Computed values

With HISS, we obtain for H interstitial near the interface of SiO2 on both c-plane faces of 4H-SiC (model no. 3) (2.0 Å past interface 2 into amorphous SiO2 on the 4H-SiC(000-1) C face, bonds to 1 C when charged +1, to 1 C when charged -1) (remark: one site in one model; includes a wider rearrangement of the stack; its depth differs with its charge; the same calculation in HSE06 missed its lab check) a thermodynamic charge-state transition energy (+1/-1) measured from the valence band top of 4H-SiC of 1.30 eV.